DFT results

[SevenNet-l3i5+D3(BJ) (machine-learned potential)] In₂Al₃P₅ (R3m): min. optical phonon freq. at Γ (imag. as negative) = 42.92 cm^-1
[DFT-HSE06] Cd₄Mg₃S₂Se₅ (R3m), +1.2% (112̄0) biaxial strain: c lattice constant = 67.96 Å, ρ = 5.438 g/cm3, mean nearest-neighbor separation = 2.748 Å, distance from sulfur to the closest atom in its first coordination shell = 2.661 Å, maximum distance from S to its first-shell neighbors = 2.800 Å, ε⊥ (normal to the (112̄0) plane) = -0.799 %
[DFT (LDA)] CrNi₂Ga (P4/mmm): magnetocrystalline anisotropy energy per unit volume (positive values favor an easy axis) = -0.887 MJ/m³, orbital moment of the most magnetic element = 0.003 Bohr magnetons, Poisson's ratio from the Hill-averaged bulk and shear moduli = 0.327, longitudinal acoustic velocity (polycrystalline average) = 5.914 km/s, shear sound speed (polycrystalline) = 3.002 km/s, Debye temperature from elastic constants = 445.9 K
[DFT-PBEsol] PuGa3 (Pm-3m): density of states N(E) averaged over approximately EF ± 0.4 eV = 1.083 states/eV per atom, Voigt–Reuss–Hill shear modulus = 60.79 GPa, E_Hill = 148.1 GPa, highest Γ-point phonon frequency of the simulation cell = 191.4 cm^-1, highest spin moment of any atom = 4.841 Bohr magnetons, Poisson's ratio from the Hill-averaged bulk and shear moduli = 0.218
[DFT-r2SCAN] UPdZn (P-62m) (remark: not the ground state): calculated energy gap = 0.0 eV
[optB86b-vdW] C₈H₆N₂O₂S₄ (P1̄): electron effective mass m* = 1.07 m0
[HISS] SrAg₂Te₂ (I4/mmm): calculated lowest direct bandgap = 1.600 eV, hole conductivity effective mass (directional harmonic mean) = 0.426 m0, Voigt–Reuss–Hill shear modulus = 11.87 GPa, E_Hill = 32.65 GPa, relative energy E_rel (reference: P3̄m1 structure) = 88.72 meV atom⁻¹, Poisson's ratio from the Hill-averaged bulk and shear moduli = 0.376
[DFT-r2SCAN] cobalt monogermanide (P6/mmm): density of states N(E) averaged over approximately EF ± 0.2 eV = 0.368 states/eV per atom, Voigt–Reuss–Hill shear modulus = 105.7 GPa, E_Hill = 264.7 GPa, c11 = 326.0 GPa, c12 = 121.7 GPa, c13 = 87.94 GPa
[PET-OMAD-S (machine-learned potential)] Ta2Se3 (P21/m), -1.5% biaxial strain in the (100) plane: volume = 19 A^3/atom
[PBEsol+DMFT] Co₂HfSi₂ (I4/mmm): largest long-lived d-shell local moment in the paramagnetic state = 0.134 Bohr magnetons, highest instantaneous on-site magnetic moment of the d electrons = 1.347 Bohr magnetons, quasiparticle mass enhancement 1/Z = 1.231
[DFT-PBEsol] MoIr3Ni2 (C2/m): volume = 13 A^3/atom
[DFT-r2SCAN] BaSrSi4 (P2/m): density of states N(E) averaged over approximately EF ± 0.2 eV = 0.192 states/eV per atom